Relaxed structures from a DFT study of a free-standing (-111) film of 6 cation layers cut from monoclinic (P21/c) HfO2; with 2 H2O taken up on each face, doped with 2 Gd for Hf and 1 O vacancy per 44 Å² cell

They can include metastable forms, forms that only their symmetry keeps from distorting, and reference structures, such as a clean host or a free molecule. Many lattices were held, and may come from another functional. Learned potentials proposed many of the starting structures, and made any amorphous part.

A film (2 Gd, 8 H, 22 Hf and 51 O atoms), relaxed in r2SCAN+rVV10:
83
Lattice="6.6928 0 0 3.2212 6.5086 0 0 0 35" pbc="T T F"
H 1.515 0.743 6.993
H 4.979 0.15 7.146
H 3.763 1.142 7.192
O 4.773 1.092 7.238
O 2.175 1.181 7.538
H 1.679 3.385 7.771
O 8.424 4.25 8.212
O 5.492 3.547 8.762
O 0.134 0.011 8.928
Hf 3.582 4.429 9.314
Hf 5.327 1.517 9.402
O 3.381 2.396 9.457
Hf 2.033 0.839 9.589
O 7.186 6.413 9.558
Hf 6.987 4.427 9.89
O 7.279 2.257 10.179
O 5.08 5.36 10.471
O 2.26 4.55 10.796
O 5.126 1.784 11.43
O 2.312 1.092 11.818
O 6.797 4.18 12.016
Hf 7.044 1.982 12.323
O 3.379 6.47 12.525
Hf 5.308 5.6 12.619
Hf 8.768 4.915 12.798
O 4.019 4.018 12.871
Hf 3.825 1.997 13.012
O 7.272 6.32 13.352
O 1.844 2.915 13.552
O 5.755 2.126 13.91
O 5.11 5.987 14.614
O 9.018 5.193 14.972
O 3.587 1.776 15.161
Hf 7.041 6.102 15.496
O 6.847 4.074 15.608
Hf 2.092 3.184 15.737
Hf 5.556 2.515 15.904
O 7.49 1.629 16.044
Hf 3.818 6.113 16.189
O 4.063 3.924 16.48
O 5.319 0.516 16.7
O 5.757 6.221 17.084
O 1.891 3.601 17.724
O 5.799 2.798 18.103
O 3.585 5.89 18.323
Hf 3.832 3.706 18.615
O 3.63 1.682 18.767
Hf 5.565 0.795 18.89
Hf 2.336 0.128 19.077
O 7.493 5.746 19.199
Hf 7.297 3.715 19.31
O 0.837 1.533 19.631
O 5.323 4.625 19.841
O 2.537 3.837 20.187
O 5.374 1.169 20.892
O 2.57 0.412 21.277
O 7.064 3.484 21.454
Hf 7.277 1.31 21.797
O 3.649 5.789 21.949
Hf 5.57 4.894 22.021
Hf 2.342 4.235 22.176
O 4.255 3.33 22.284
Hf 4.111 1.315 22.493
O 7.521 5.644 22.726
O 2.089 2.233 23.018
O 6.031 1.454 23.403
O 5.459 5.016 24.075
O 2.486 4.527 24.305
O 3.766 0.995 24.596
Hf 7.321 5.389 24.852
Hf 2.278 2.458 25.11
Gd 5.715 1.91 25.615
O 7.238 3.506 25.558
Gd 4.063 5.315 25.738
O 1.136 1.015 25.854
O 3.78 3.117 26.29
O 8.676 6.194 26.415
O 6.144 5.568 26.759
H 5.961 6.487 26.998
H 8.11 6.016 27.178
H 6.292 3.581 27.833
H 4.882 3.003 27.889
O 5.817 2.752 28.007

A film (2 Gd, 8 H, 22 Hf and 51 O atoms), relaxed in r2SCAN+rVV10:
83
Lattice="6.6928 0 0 3.2212 6.5086 0 0 0 35" pbc="T T F"
H 1.503 0.682 7.023
H 4.965 0.1 7.183
H 3.744 1.087 7.228
O 4.755 1.041 7.276
O 2.161 1.121 7.569
H 1.655 3.346 7.799
O 8.403 4.208 8.244
O 5.473 3.501 8.794
O 3.336 6.473 8.962
Hf 3.563 4.382 9.346
Hf 5.308 1.471 9.436
O 3.361 2.348 9.485
Hf 2.013 0.792 9.622
O 7.168 6.367 9.599
Hf 6.967 4.38 9.924
O 7.26 2.211 10.21
O 5.06 5.313 10.505
O 2.242 4.498 10.829
O 5.106 1.744 11.463
O 2.293 1.048 11.851
O 6.778 4.134 12.049
Hf 7.026 1.937 12.355
O 3.359 6.424 12.552
Hf 5.289 5.555 12.652
Hf 8.749 4.87 12.83
O 4.002 3.973 12.91
Hf 3.807 1.952 13.045
O 7.254 6.276 13.382
O 1.826 2.871 13.584
O 5.738 2.074 13.944
O 5.091 5.952 14.646
O 8.999 5.153 15.003
O 3.569 1.733 15.195
Hf 7.023 6.059 15.528
O 6.828 4.03 15.629
Hf 2.073 3.142 15.767
Hf 5.537 2.474 15.936
O 7.474 1.589 16.086
Hf 3.8 6.071 16.22
O 4.043 3.883 16.508
O 5.301 0.474 16.733
O 5.74 6.167 17.117
O 1.869 3.581 17.752
O 5.779 2.763 18.131
O 3.566 5.853 18.355
Hf 3.813 3.67 18.643
O 3.609 1.642 18.771
Hf 5.546 0.759 18.92
Hf 2.315 0.096 19.106
Hf 7.278 3.678 19.339
O 7.479 5.714 19.255
O 0.814 1.5 19.656
O 5.306 4.59 19.865
O 2.522 3.769 20.218
O 5.346 1.184 20.917
O 2.549 0.398 21.301
O 7.042 3.459 21.487
Hf 7.252 1.286 21.828
O 3.618 5.761 21.906
Hf 5.548 4.88 22.036
Hf 2.322 4.215 22.199
O 4.245 3.318 22.357
Hf 4.088 1.298 22.516
O 7.504 5.627 22.73
O 2.069 2.21 23.04
O 6.015 1.381 23.449
O 5.412 5.133 24.07
O 2.472 4.536 24.318
O 3.733 0.985 24.621
Hf 7.303 5.387 24.845
Hf 2.258 2.445 25.124
O 7.17 3.476 25.416
Gd 5.651 1.913 25.665
Gd 4.038 5.329 25.754
O 1.145 1.054 26.03
O 3.778 3.134 26.253
O 8.64 6.179 26.433
O 6.132 5.477 26.79
H 5.951 6.387 27.071
H 8.075 5.984 27.192
H 6.225 3.736 27.764
H 7.148 2.525 27.97
O 6.217 2.781 27.977

A film (2 Gd, 8 H, 22 Hf and 51 O atoms), relaxed in r2SCAN+rVV10:
83
Lattice="6.6928 0 0 3.2212 6.5086 0 0 0 35.5" pbc="T T F"
H 1.597 0.722 7.011
H 5.057 0.128 7.165
H 3.841 1.12 7.212
O 4.852 1.069 7.257
O 2.256 1.16 7.556
H 1.758 3.362 7.789
O 8.503 4.226 8.23
O 5.571 3.523 8.777
O 3.436 6.496 8.944
Hf 3.662 4.405 9.331
Hf 5.407 1.494 9.42
O 3.461 2.372 9.477
Hf 2.113 0.816 9.608
O 7.265 6.39 9.575
Hf 7.066 4.403 9.908
O 7.358 2.233 10.196
O 5.16 5.336 10.489
O 2.34 4.527 10.814
O 5.206 1.758 11.448
O 2.391 1.066 11.835
O 6.876 4.154 12.033
Hf 7.123 1.956 12.341
O 3.458 6.444 12.543
Hf 5.387 5.574 12.637
Hf 8.847 4.888 12.817
O 4.099 3.991 12.89
Hf 3.904 1.97 13.031
O 7.351 6.293 13.37
O 1.924 2.888 13.57
O 5.834 2.096 13.928
O 5.189 5.962 14.632
O 9.096 5.166 14.991
O 3.665 1.747 15.18
Hf 7.12 6.073 15.515
O 6.925 4.044 15.619
Hf 2.169 3.156 15.758
Hf 5.634 2.488 15.922
O 0.877 1.6 16.07
Hf 3.898 6.083 16.207
O 4.14 3.895 16.496
O 5.398 0.488 16.719
O 5.838 6.179 17.105
O 1.964 3.591 17.743
O 5.876 2.773 18.117
O 3.662 5.863 18.341
Hf 3.911 3.679 18.634
O 3.704 1.649 18.761
Hf 5.641 0.769 18.899
Hf 2.411 0.097 19.098
O 7.578 5.722 19.242
Hf 7.365 3.69 19.331
O 0.911 1.509 19.644
O 5.399 4.599 19.859
O 2.618 3.768 20.208
O 5.44 1.203 20.895
O 2.652 0.395 21.29
O 7.13 3.484 21.477
Hf 0.654 1.297 21.804
O 3.715 5.772 21.879
Hf 5.644 4.897 22.079
Hf 2.412 4.238 22.171
O 4.348 3.331 22.385
Hf 4.178 1.299 22.484
O 7.617 5.639 22.759
O 2.159 2.229 22.988
O 6.116 1.376 23.428
O 5.49 5.257 24.094
O 2.611 4.498 24.296
O 3.767 1.033 24.584
Hf 7.457 5.417 24.912
Hf 2.4 2.546 25.045
O 7.274 3.429 25.303
Gd 5.666 1.914 25.599
Gd 4.101 5.369 25.778
O 3.874 3.186 26.246
O 8.789 6.297 26.199
O 1.382 1.149 26.3
O 6.227 5.326 26.795
H 1.132 1.551 27.144
H 6.528 6.058 27.341
H 6.431 3.825 27.519
O 6.381 2.878 27.857
H 5.656 2.879 28.489

A film (2 Gd, 8 H, 22 Hf and 51 O atoms), relaxed in r2SCAN+rVV10:
83
Lattice="6.6928 0 0 3.2212 6.5086 0 0 0 35" pbc="T T F"
H 1.531 0.7 7.018
H 4.992 0.111 7.173
H 3.774 1.101 7.221
O 4.785 1.052 7.267
O 2.19 1.139 7.563
H 1.689 3.35 7.794
O 8.435 4.214 8.238
O 5.505 3.509 8.785
O 3.368 6.481 8.953
Hf 3.595 4.39 9.339
Hf 5.34 1.479 9.427
O 3.394 2.357 9.48
Hf 2.046 0.801 9.615
O 7.2 6.375 9.587
Hf 7 4.388 9.915
O 7.291 2.219 10.203
O 5.093 5.321 10.496
O 2.274 4.508 10.821
O 5.138 1.75 11.455
O 2.324 1.054 11.842
O 6.81 4.141 12.04
Hf 7.056 1.944 12.348
O 3.39 6.431 12.545
Hf 5.319 5.562 12.642
Hf 8.78 4.876 12.823
O 4.033 3.979 12.901
Hf 3.837 1.958 13.038
O 7.284 6.282 13.374
O 1.857 2.876 13.577
O 5.768 2.079 13.936
O 5.121 5.958 14.636
O 9.029 5.157 14.995
O 3.598 1.737 15.186
Hf 7.053 6.063 15.518
O 6.857 4.034 15.615
Hf 2.102 3.147 15.764
Hf 5.566 2.481 15.927
O 0.812 1.593 16.084
Hf 3.831 6.073 16.21
O 4.071 3.887 16.499
O 5.331 0.479 16.721
O 5.772 6.16 17.108
O 1.895 3.598 17.746
O 5.808 2.773 18.119
O 3.594 5.856 18.344
Hf 3.842 3.674 18.639
O 3.634 1.643 18.741
Hf 5.573 0.766 18.894
Hf 2.344 0.094 19.095
Hf 7.299 3.689 19.334
O 7.515 5.721 19.255
O 0.841 1.506 19.636
O 5.334 4.596 19.857
O 2.553 3.745 20.219
O 5.363 1.231 20.885
O 2.588 0.4 21.281
O 7.064 3.491 21.483
Hf 7.272 1.29 21.787
O 3.638 5.768 21.837
Hf 5.578 4.908 22.066
Hf 2.349 4.241 22.184
O 4.284 3.343 22.402
Hf 4.114 1.315 22.483
O 7.564 5.653 22.758
O 2.073 2.216 22.976
O 6.047 1.342 23.412
O 5.401 5.373 24.049
O 2.563 4.471 24.33
O 3.731 1.114 24.598
Hf 7.372 5.449 24.887
Hf 2.195 2.475 25.011
O 7.105 3.483 25.149
Gd 5.655 1.883 25.603
Gd 4.024 5.517 25.735
O 1.142 1.176 26.054
O 8.658 6.273 26.222
O 3.669 3.203 26.438
O 6.107 5.345 26.769
H 6.452 6.033 27.345
H 3.706 2.958 27.368
H 6.213 3.875 27.525
O 6.085 2.931 27.847
H 6.97 2.575 27.982

A film (2 Gd, 8 H, 22 Hf and 51 O atoms), relaxed in r2SCAN+rVV10:
83
Lattice="6.6928 0 0 3.2212 6.5086 0 0 0 35.2" pbc="T T F"
H 1.521 0.749 7.009
H 4.981 0.158 7.164
H 3.764 1.149 7.212
O 4.775 1.099 7.258
O 2.179 1.188 7.555
H 1.68 3.394 7.787
O 8.426 4.258 8.23
O 5.495 3.554 8.778
O 0.138 0.018 8.945
Hf 3.585 4.436 9.331
Hf 5.331 1.524 9.42
O 3.384 2.403 9.474
Hf 2.036 0.846 9.607
O 7.189 6.421 9.577
Hf 6.99 4.434 9.907
O 7.282 2.264 10.196
O 5.083 5.367 10.488
O 2.264 4.557 10.813
O 5.129 1.792 11.447
O 2.315 1.098 11.835
O 6.8 4.186 12.032
Hf 7.047 1.988 12.34
O 3.382 6.476 12.54
Hf 5.311 5.606 12.636
Hf 8.771 4.922 12.815
O 4.023 4.024 12.89
Hf 3.828 2.003 13.03
O 7.275 6.326 13.368
O 1.848 2.922 13.568
O 5.758 2.127 13.927
O 5.113 5.997 14.631
O 9.02 5.201 14.988
O 3.59 1.781 15.179
Hf 7.044 6.107 15.513
O 6.849 4.078 15.616
Hf 2.094 3.191 15.754
Hf 5.559 2.521 15.919
O 7.495 1.635 16.066
Hf 3.822 6.118 16.205
O 4.065 3.93 16.493
O 5.322 0.521 16.718
O 5.762 6.215 17.104
O 1.889 3.625 17.737
O 5.801 2.807 18.114
O 3.586 5.899 18.339
Hf 3.837 3.714 18.627
O 3.631 1.686 18.762
Hf 5.567 0.804 18.903
Hf 2.336 0.135 19.095
O 7.503 5.758 19.241
Hf 7.292 3.724 19.323
O 0.836 1.544 19.642
O 5.325 4.634 19.852
O 2.542 3.808 20.197
O 5.37 1.228 20.903
O 2.578 0.433 21.289
O 7.059 3.515 21.472
Hf 7.274 1.328 21.809
O 3.64 5.805 21.889
Hf 5.573 4.929 22.058
Hf 2.336 4.266 22.162
O 4.267 3.362 22.358
Hf 4.111 1.335 22.498
O 7.543 5.677 22.754
O 2.083 2.254 23
O 6.057 1.43 23.446
O 5.425 5.237 24.073
O 2.496 4.505 24.28
O 3.723 1.073 24.595
Hf 7.36 5.457 24.912
Hf 2.313 2.569 25.057
O 7.213 3.497 25.493
Gd 5.636 1.93 25.657
Gd 4.003 5.347 25.727
O 1.294 1.153 26.226
O 3.806 3.191 26.243
O 8.729 6.266 26.2
O 6.076 5.665 26.739
H 1.978 0.695 26.763
H 6.52 5.173 27.433
H 5.157 0.652 27.815
O 5.268 1.574 28.135
H 4.38 1.949 28.191

A film (2 Gd, 8 H, 22 Hf and 51 O atoms), relaxed in r2SCAN+rVV10:
83
Lattice="6.6928 0 0 3.2212 6.5086 0 0 0 35" pbc="T T F"
H 1.565 0.885 6.984
H 5.014 0.238 7.108
H 3.818 1.249 7.176
O 4.827 1.182 7.213
O 2.226 1.316 7.534
H 1.761 3.406 7.771
O 8.495 4.281 8.199
O 5.555 3.593 8.745
O 0.206 0.071 8.899
Hf 3.647 4.485 9.298
Hf 5.395 1.567 9.386
O 3.452 2.456 9.489
O 7.24 6.466 9.497
Hf 2.1 0.896 9.578
Hf 7.051 4.483 9.867
O 7.344 2.31 10.175
O 5.145 5.417 10.451
O 2.313 4.653 10.768
O 5.201 1.77 11.42
O 2.377 1.12 11.81
O 6.864 4.224 11.992
Hf 7.107 2.022 12.313
O 0.233 0.01 12.586
Hf 5.375 5.632 12.611
O 4.069 4.046 12.78
Hf 8.836 4.951 12.779
Hf 3.899 2.035 12.995
O 7.343 6.348 13.36
O 1.911 2.955 13.531
O 5.808 2.249 13.885
O 5.199 5.879 14.623
O 9.083 5.18 14.97
O 3.667 1.781 15.135
Hf 7.112 6.101 15.499
Hf 2.165 3.169 15.714
O 6.937 4.09 15.776
O 0.838 1.602 15.874
Hf 5.631 2.497 15.913
Hf 3.887 6.113 16.184
O 4.136 3.913 16.502
O 5.389 0.504 16.725
O 5.808 6.408 17.054
O 2.017 3.279 17.732
O 5.854 2.681 18.121
O 3.672 5.847 18.299
Hf 3.9 3.622 18.629
Hf 5.666 0.675 18.996
O 7.517 5.657 19.015
Hf 2.4 0.102 19.069
O 3.807 1.633 19.181
Hf 7.397 3.631 19.275
O 0.864 1.495 19.708
O 5.396 4.601 19.803
O 2.577 3.931 20.095
O 5.732 0.32 21.123
O 2.466 0.24 21.225
O 7.089 3.4 21.399
Hf 0.743 1.308 21.95
Hf 5.637 4.781 21.916
O 4.304 3.414 22.131
Gd 2.341 4.466 22.221
Gd 4.1 1.267 22.56
O 2.134 2.265 23.135
O 4.214 5.909 23.121
O 7.048 5.437 23.269
O 6.113 1.646 23.481
O 2.433 4.539 24.498
O 3.926 1.054 24.93
Hf 4.052 5.604 25.168
Hf 2.507 2.598 25.272
O 4.531 3.542 25.322
Hf 7.484 5.505 25.279
O 1.18 1.076 25.472
Hf 5.917 1.957 25.473
O 7.261 3.498 25.754
O 9.081 6.356 26.175
O 5.754 5.549 26.494
H 5.743 4.647 26.851
O 2.886 2.733 27.317
O 5.264 2.107 27.62
H 4.241 2.371 27.62
H 2.204 2.445 27.928
H 5.33 1.231 28.016

A film (2 Gd, 8 H, 22 Hf and 51 O atoms), relaxed in r2SCAN+rVV10:
83
Lattice="6.6928 0 0 3.2212 6.5086 0 0 0 35.1" pbc="T T F"
H 1.563 0.835 6.988
H 5.011 0.19 7.113
O 4.823 1.134 7.219
H 3.814 1.201 7.182
O 2.223 1.267 7.537
H 1.757 3.362 7.773
O 8.492 4.236 8.202
O 5.554 3.548 8.748
O 0.204 0.024 8.903
Hf 3.645 4.439 9.3
Hf 5.393 1.522 9.388
O 3.45 2.409 9.487
O 7.24 6.42 9.504
Hf 2.098 0.85 9.581
Hf 7.05 4.437 9.87
O 7.342 2.265 10.177
O 5.143 5.371 10.454
O 2.313 4.603 10.771
O 5.198 1.732 11.421
O 2.375 1.078 11.812
O 6.862 4.181 11.995
Hf 7.105 1.979 12.314
Hf 5.373 5.59 12.613
O 3.451 6.475 12.58
O 4.068 4.005 12.791
Hf 8.833 4.909 12.781
Hf 3.896 1.993 12.997
O 7.34 6.307 13.361
O 1.908 2.912 13.533
O 5.806 2.199 13.887
O 5.194 5.851 14.623
O 9.079 5.144 14.972
O 3.663 1.742 15.138
Hf 7.108 6.065 15.501
Hf 2.162 3.133 15.714
O 6.932 4.052 15.765
O 0.835 1.567 15.885
Hf 5.627 2.461 15.913
Hf 3.884 6.077 16.185
O 4.132 3.877 16.498
O 5.384 0.466 16.729
O 5.806 6.363 17.058
O 2.01 3.256 17.73
O 5.849 2.651 18.118
O 3.667 5.81 18.301
Hf 3.896 3.59 18.626
Hf 5.661 0.642 18.99
O 7.513 5.623 19.031
Hf 2.393 0.07 19.076
O 3.803 1.599 19.173
Hf 7.391 3.595 19.277
O 0.852 1.463 19.705
O 5.389 4.567 19.806
O 2.574 3.885 20.095
O 5.731 0.283 21.125
O 2.458 0.217 21.225
O 7.086 3.369 21.405
Hf 5.633 4.758 21.916
Hf 0.726 1.279 21.967
O 4.295 3.396 22.153
Gd 2.335 4.462 22.204
Gd 4.109 1.241 22.561
O 2.133 2.236 23.147
O 4.222 5.89 23.126
O 7.044 5.417 23.256
O 6.109 1.602 23.5
O 2.423 4.525 24.467
O 3.908 1.028 24.924
Hf 2.478 2.572 25.205
Hf 4.036 5.584 25.171
Hf 7.473 5.482 25.271
O 4.468 3.515 25.377
O 1.164 1.055 25.516
Hf 5.887 1.932 25.551
O 7.265 3.476 25.73
O 9.07 6.304 26.175
O 5.746 5.517 26.49
H 5.728 4.622 26.868
O 2.864 2.52 27.365
O 5.287 2.109 27.576
H 3.902 2.33 27.566
H 2.322 1.882 27.839
H 5.488 1.337 28.112

A film (2 Gd, 8 H, 22 Hf and 51 O atoms), relaxed in r2SCAN+rVV10:
83
Lattice="6.6928 0 0 3.2212 6.5086 0 0 0 35" pbc="T T F"
H 1.531 0.887 7
H 4.981 0.243 7.127
O 4.793 1.187 7.231
H 3.783 1.253 7.194
O 2.192 1.318 7.55
H 1.725 3.415 7.787
O 8.46 4.289 8.216
O 5.52 3.6 8.764
O 0.171 0.077 8.918
Hf 3.612 4.491 9.316
Hf 5.36 1.574 9.403
O 3.416 2.463 9.505
O 7.205 6.472 9.515
Hf 2.065 0.902 9.594
Hf 7.017 4.49 9.885
O 7.309 2.317 10.192
O 5.11 5.423 10.47
O 8.972 4.659 10.786
O 5.167 1.775 11.437
O 2.342 1.126 11.827
O 6.83 4.23 12.01
Hf 7.072 2.027 12.329
O 0.198 0.016 12.605
Hf 5.341 5.638 12.629
O 4.034 4.052 12.797
Hf 8.802 4.957 12.797
Hf 3.864 2.041 13.012
O 7.308 6.354 13.378
O 1.876 2.96 13.549
O 5.773 2.255 13.901
O 5.164 5.883 14.641
O 9.047 5.185 14.988
O 3.631 1.785 15.152
Hf 7.077 6.106 15.517
Hf 2.13 3.174 15.731
O 6.902 4.095 15.794
O 0.802 1.606 15.89
Hf 5.596 2.501 15.929
Hf 3.852 6.117 16.201
O 4.1 3.917 16.517
O 5.353 0.508 16.743
O 5.772 6.413 17.072
O 1.981 3.28 17.749
O 5.816 2.685 18.138
O 3.635 5.848 18.316
Hf 3.864 3.624 18.645
Hf 5.629 0.678 19.012
O 7.479 5.659 19.036
Hf 2.36 0.105 19.089
O 3.772 1.635 19.206
Hf 7.361 3.632 19.293
O 0.823 1.498 19.724
O 5.356 4.603 19.821
O 2.544 3.928 20.114
O 5.698 0.319 21.141
O 2.417 0.244 21.239
O 7.05 3.404 21.413
Hf 5.6 4.79 21.931
Hf 0.699 1.314 21.978
O 4.269 3.427 22.183
Gd 2.304 4.478 22.236
Gd 4.059 1.272 22.556
O 2.097 2.27 23.141
O 4.18 5.905 23.151
O 7.021 5.457 23.266
O 6.06 1.687 23.495
O 2.41 4.536 24.507
O 3.899 1.084 24.914
Hf 3.998 5.592 25.214
Hf 2.437 2.587 25.273
Hf 7.429 5.502 25.28
O 1.089 1.065 25.391
Hf 5.841 1.969 25.491
O 4.408 3.529 25.586
O 7.165 3.524 25.616
O 9.01 6.348 26.212
O 5.736 5.72 26.507
H 2.483 0.131 26.84
O 2.41 2.241 27.332
O 6.426 1.997 27.72
H 7.41 2.189 27.712
H 3.055 2.661 27.906
H 6.356 1.076 28

A film (2 Gd, 8 H, 22 Hf and 51 O atoms), relaxed in r2SCAN+rVV10:
83
Lattice="6.6928 0 0 3.2212 6.5086 0 0 0 34.8" pbc="T T F"
H 1.601 0.666 7.021
H 5.064 0.093 7.184
H 3.84 1.076 7.224
O 4.851 1.034 7.271
O 2.26 1.106 7.566
H 1.747 3.355 7.794
O 8.497 4.214 8.243
O 5.568 3.505 8.789
O 3.43 6.474 8.961
Hf 3.658 4.383 9.344
Hf 5.403 1.473 9.429
O 3.455 2.349 9.474
Hf 2.109 0.793 9.619
O 7.265 6.37 9.601
Hf 7.062 4.383 9.922
O 7.355 2.213 10.204
O 5.156 5.315 10.503
O 2.338 4.495 10.828
O 5.201 1.752 11.457
O 2.387 1.053 11.847
O 6.873 4.137 12.047
Hf 7.121 1.941 12.35
O 3.453 6.428 12.542
Hf 5.383 5.559 12.651
Hf 8.843 4.877 12.829
O 4.097 3.978 12.915
Hf 3.902 1.954 13.039
O 7.345 6.28 13.377
O 1.921 2.875 13.583
O 5.834 2.069 13.937
O 5.182 5.966 14.643
O 9.088 5.165 14.999
O 3.662 1.734 15.188
Hf 7.11 6.065 15.53
O 6.921 4.032 15.616
Hf 2.168 3.149 15.754
Hf 5.628 2.479 15.926
O 0.879 1.598 16.093
Hf 3.891 6.077 16.222
O 4.133 3.89 16.485
O 5.39 0.48 16.738
O 5.833 6.15 17.121
O 1.969 3.624 17.748
O 5.864 2.768 18.101
O 3.638 5.865 18.35
Hf 3.908 3.672 18.631
O 3.678 1.641 18.711
Hf 5.621 0.777 18.918
Hf 2.378 0.111 19.112
Hf 7.362 3.679 19.286
O 7.597 5.728 19.321
O 0.858 1.518 19.626
O 5.403 4.593 19.758
O 2.743 3.753 20.315
O 5.265 1.341 20.931
O 2.596 0.378 21.281
O 7.194 3.57 21.371
Gd 7.309 1.391 21.977
O 3.532 5.735 22.045
Gd 5.516 4.751 22.078
Hf 2.177 4.373 22.193
Hf 4.025 1.191 22.475
O 2.507 2.512 22.97
O 7.514 5.736 22.951
O 5.56 2.367 23.341
O 5.38 5.294 24.198
O 2.471 4.576 24.424
O 3.777 1.097 24.715
O 0.857 1.066 24.855
Hf 7.27 5.516 25.099
Hf 2.334 2.584 25.195
Hf 5.661 1.995 25.39
O 7.136 3.523 25.48
Hf 3.98 5.541 25.527
O 4.153 3.417 25.962
O 8.835 6.482 26.118
O 5.757 5.784 26.705
H 2.54 0.179 27.099
O 2.124 1.939 27.19
H 7.201 2.149 27.631
O 6.206 2.279 27.615
H 6.085 3.233 27.726
H 2.785 2.317 27.779

A film (2 Gd, 8 H, 22 Hf and 51 O atoms), relaxed in r2SCAN+rVV10:
83
Lattice="6.6928 0 0 3.2212 6.5086 0 0 0 35.1" pbc="T T F"
H 1.531 0.874 7.018
H 4.979 0.229 7.144
H 3.782 1.24 7.213
O 4.791 1.172 7.251
O 2.191 1.305 7.569
H 1.725 3.399 7.805
O 8.459 4.273 8.234
O 5.52 3.585 8.779
O 0.171 0.062 8.934
Hf 3.612 4.476 9.332
Hf 5.36 1.559 9.42
O 3.417 2.448 9.522
O 7.205 6.457 9.534
Hf 2.065 0.888 9.612
Hf 7.017 4.474 9.902
O 7.309 2.302 10.209
O 5.11 5.408 10.486
O 8.972 4.644 10.802
O 5.166 1.762 11.454
O 2.342 1.112 11.844
O 6.83 4.216 12.026
Hf 7.072 2.013 12.347
O 0.198 0.002 12.619
Hf 5.341 5.624 12.645
O 4.035 4.038 12.815
Hf 8.802 4.943 12.813
Hf 3.864 2.027 13.029
O 7.308 6.34 13.393
O 1.877 2.946 13.565
O 5.774 2.238 13.919
O 5.164 5.874 14.656
O 9.047 5.172 15.004
O 3.631 1.773 15.169
Hf 7.077 6.094 15.532
Hf 2.13 3.162 15.749
O 6.902 4.082 15.805
O 0.803 1.595 15.912
Hf 5.596 2.49 15.946
Hf 3.852 6.105 16.217
O 4.1 3.905 16.533
O 5.353 0.496 16.758
O 5.773 6.399 17.087
O 1.981 3.278 17.767
O 5.815 2.678 18.154
O 3.636 5.835 18.333
Hf 3.864 3.615 18.662
Hf 5.631 0.668 19.028
Hf 2.36 0.094 19.103
O 7.479 5.648 19.056
O 3.772 1.624 19.22
Hf 7.361 3.62 19.314
O 0.825 1.491 19.732
O 5.356 4.592 19.843
O 2.547 3.91 20.138
O 5.7 0.314 21.146
O 2.407 0.24 21.251
O 7.047 3.39 21.437
Hf 5.61 4.789 21.949
Hf 0.698 1.305 21.997
O 4.285 3.426 22.229
Gd 2.31 4.469 22.258
Gd 4.045 1.271 22.56
O 2.085 2.272 23.158
O 7.059 5.481 23.242
O 4.215 5.901 23.191
O 6.046 1.596 23.517
O 2.418 4.546 24.531
O 3.851 1.07 24.948
Hf 3.996 5.605 25.249
Hf 2.413 2.598 25.316
Hf 7.435 5.517 25.259
O 1.109 1.053 25.48
Hf 5.821 1.941 25.497
O 7.104 3.512 25.465
O 4.378 3.488 25.652
O 8.997 6.365 26.227
O 5.739 5.534 26.507
H 5.694 4.621 26.835
O 2.173 2.831 27.362
O 6.389 2.159 27.71
H 7.375 2.438 27.708
H 2.895 2.927 27.984
H 6.374 1.269 28.082

A film (2 Gd, 8 H, 22 Hf and 51 O atoms), relaxed in r2SCAN+rVV10:
83
Lattice="6.6928 0 0 3.2212 6.5086 0 0 0 34.9" pbc="T T F"
H 1.585 0.712 6.976
H 5.05 0.131 7.138
H 3.828 1.117 7.182
O 4.839 1.072 7.232
O 2.243 1.151 7.521
H 1.736 3.376 7.746
O 8.484 4.238 8.191
O 5.55 3.535 8.742
O 3.418 6.502 8.914
Hf 3.645 4.413 9.293
Hf 5.389 1.502 9.392
O 3.444 2.379 9.436
Hf 2.094 0.826 9.575
O 7.251 6.398 9.557
Hf 7.045 4.408 9.871
O 7.338 2.242 10.155
O 5.141 5.346 10.461
O 2.317 4.523 10.77
O 5.192 1.788 11.421
O 2.364 1.091 11.804
O 6.851 4.151 11.997
Hf 7.108 1.967 12.315
O 3.434 6.449 12.492
Hf 5.365 5.59 12.597
O 4.085 4.001 12.843
Hf 8.814 4.893 12.76
Hf 3.895 1.985 13.002
O 7.314 6.31 13.283
O 1.9 2.899 13.546
O 5.85 2.06 13.933
O 5.091 5.955 14.624
O 9.081 5.141 14.913
O 3.685 1.886 15.147
Gd 7.112 6.114 15.548
O 6.935 3.966 15.641
Hf 2.162 3.162 15.752
Hf 5.625 2.534 15.921
O 1.037 1.548 16.148
Hf 3.75 6.082 16.066
O 4.136 3.971 16.521
O 5.5 0.602 16.661
O 1.99 3.665 17.772
O 5.826 2.911 18.148
O 4.072 5.992 18.139
O 7.128 5.743 18.499
Hf 3.895 3.803 18.657
Gd 5.622 0.726 18.936
O 3.58 1.814 18.957
Hf 2.35 0.26 19.348
Hf 7.293 3.824 19.306
O 0.898 1.675 19.829
O 5.349 4.707 20.014
O 2.485 4.428 20.15
O 5.374 1.104 21.115
O 2.622 0.41 21.388
O 7.135 3.597 21.509
Hf 7.255 1.404 21.943
O 4.224 3.395 22.214
Hf 5.594 4.925 22.151
O 3.692 5.901 22.218
Hf 2.356 4.323 22.253
Hf 4.094 1.392 22.634
O 7.554 5.689 22.951
O 2.13 2.299 23.089
O 5.971 1.773 23.52
O 5.426 5.168 24.168
O 2.577 4.48 24.446
O 3.853 1.079 24.756
Hf 7.367 5.41 25.065
Hf 2.392 2.497 25.331
O 1.037 0.93 25.366
O 7.194 3.439 25.499
Hf 5.794 1.833 25.561
Hf 4.074 5.411 25.612
O 4.277 3.319 26.043
O 8.867 6.309 26.176
O 5.905 5.646 26.715
H 2.71 0.024 27.126
O 2.278 1.994 27.368
H 7.394 2.084 27.748
O 6.383 2.167 27.732
H 2.937 2.42 27.924
H 6.216 3.112 27.86
